Simulation summary

With r2SCAN, we obtain for Pd12AuSb3 [P4/mmm, #123] a density of 11.87 g/cm³, an energy above competing phases of 19 meV/atom, a cohesive energy of 4.09 eV/atom and a states at Fermi level of 0.25 per eV per atom.

With r2SCAN, we obtain for NaAu2In3 [Cmcm, #63] a density of 9.31 g/cm³, an energy above competing phases of 50 meV/atom, a cohesive energy of 2.83 eV/atom and a states at Fermi level of 0.35 per eV per atom.

Calculations on AlSbO4 [I4_1md, #109] with r²SCAN+rVV10 yield a density of 5.80 g/cm³, an energy above competing phases of -110 meV/atom and a cohesive energy of 5.37 eV/atom.

With r2SCAN, we obtain for Ti8Ru8Ir8Ga7Si [F-43m, #216] a density of 12.08 g/cm³, an energy above competing phases of 16 meV/atom, a cohesive energy of 6.17 eV/atom and a states at Fermi level of 0.35 per eV per atom.

Calculations on Ba4CuNiTi2O12 [Cm, #8] with r2SCAN yield a density of 6.07 g/cm³, an energy above competing phases of 32 meV/atom and a cohesive energy of 5.58 eV/atom.

Calculations on CuIn3V4O16 [P2/m, #10] with r²SCAN+U yield a density of 4.62 g/cm³ and an energy above competing phases of 28 meV/atom.

With r²SCAN+rVV10, we obtain for CaMgMo6S8 [P1, #1] a density of 5.09 g/cm³, an energy above competing phases of 14 meV/atom and a cohesive energy of 5.12 eV/atom.

With r²SCAN+rVV10, we obtain for CdI2 [P4_2/nmc, #137] a density of 4.99 g/cm³ and a cohesive energy of 2.09 eV/atom. When CdI2 (phase not stated) is measured, the cohesive energy is 1.82 eV per atom (heats of formation). When CdI2 (α, hexagonal) is measured, the density is 5.67 g/cm³ (303 K).